isolated Mo adatom on Mo(110) with 0.25 ML of Ti substituted into the surface layer by r2SCAN+rVV10 (remark: the added element's arrangement is assumed) => shortest distance to an Mo atom at the most stable adsorption site 2.41 angstrom, height above the topmost atom of the clean surface at the most stable adsorption site 1.72 angstrom, Bader charge at the most stable site -0.22 e, adatom spin moment magnitude (Hirshfeld) at the preferred adsorption site 0.00 Bohr magnetons